{"compound": "Zr2Si", "space_group": "No. 189", "system": "(10-10) surface, 19.0 Å film", "method": "rMS-RPBEl", "remark": "doubtful: it includes the strain energy of another functional's geometry", "surface energy γ [J m-2]": 1.9}
{"compound": "ScFeRuCP", "space_group": "No. 36", "method": "vdW-DF2", "density of states within about 0.4 eV of the Fermi energy [states/eV per atom]": 0.515}
{"compound": "IrCo6", "space_group": "P-6m2", "method": "PET-OMat-S (machine-learned potential)", "bulk modulus K [GPa]": 188}
{"compound": "SbAsTe3", "space_group": "No. 12", "system": "lead at the antimony position (Pb_Sb), 1 in 6", "method": "LDA", "remark": "doubtful: it includes the strain energy of another functional's geometry", "ΔE_sub [eV]": -0.2}
{"compound": "Li8Be4SnGe3", "space_group": "No. 215", "method": "MACE-MPA-0 (machine-learned potential)", "transverse wave speed cT in a polycrystalline solid [km s⁻¹]": 3.701, "Debye characteristic temperature from elastic data [K]": 520.9}
{"compound": "zinc-blende SiGe", "space_group": "No. 216", "system": "copper at the silicon position (Cu_Si), 1 in 27", "method": "r²SCAN", "a-axis lattice constant [Å]": 5.542, "mean dopant–neighbour distance over the 4 closest atoms [Å]": 2.360, "relative change in volume per atom [%]": -0.183}
{"compound": "NiTeO4", "space_group": "No. 74", "system": "neutral nickel monovacancy (V_Ni), 24-atom cell, from the pure elements", "method": "HSE", "remark": "not the ground state; doubtful: it includes the strain energy of another functional's geometry", "formation energy E_f [eV]": 5.0}
{"compound": "MgNi2P2", "space_group": "No. 139", "system": "(100) surface, 11.5 Å film", "method": "GGA-PBEsol", "work function φ [eV]": 4.5}
{"compound": "NbPt2", "system": "(110)-cut slab, about 10 Å thick, with Ti for the outermost Nb", "method": "GGA-PBEsol", "nearest-neighbor distance averaged over all atoms [Å]": 2.631, "geometric thickness (center to center of the outermost atoms) [Å]": 6.977, "nearest-neighbor distance between a substituted site and the rest of the film [Å]": 2.632}
{"compound": "AlB2-type CrB2", "system": "(10-11) surface, 7.7 Å film", "method": "GGA-PBEsol", "nearest-neighbor distance averaged over all atoms [Å]": 1.834, "height difference between the highest and lowest nuclei in the film [Å]": 6.338, "separation of the closest pair of atoms [Å]": 1.650}
{"compound": "Ta2Si", "space_group": "No. 140", "system": "cadmium at the silicon position (Cd_Si), 1 in 8", "method": "WC", "density of states within about 0.4 eV of the Fermi energy [states/eV per atom]": 0.606}
{"compound": "Ba5Ag", "space_group": "No. 123", "system": "(110) surface, 8.8 Å film", "method": "GGA-PBEsol", "surface energy γ [J m-2]": 0.4}
{"compound": "Ba2CuO3", "space_group": "Immm", "system": "(100) surface, 9.4 Å film", "method": "HSE", "density of states within about 0.2 eV of the Fermi energy [states/eV per atom]": 0.211}
{"compound": "Ru2ZnO6", "space_group": "No. 136", "system": "iridium at the ruthenium position (Ir_Ru), 1 in 8", "method": "PBEsol+DMFT", "largest persistent d-electron local moment in the paramagnet [μB]": 0.660, "maximum short-time (τ = 0) d-shell moment [μB]": 1.798}
{"compound": "Nb4Ru", "space_group": "No. 12", "system": "(110) surface, 12.7 Å film", "method": "HSE", "remark": "doubtful: it includes the strain energy of another functional's geometry", "surface energy γ [J m-2]": 2.8}
{"compound": "SrAu2Al2", "system": "(100)-cut slab, about 9 Å thick (on the ordered crystal's own axes), with Ga for the outermost Al", "method": "HISS+SOC", "work function φ [eV]": 3.7}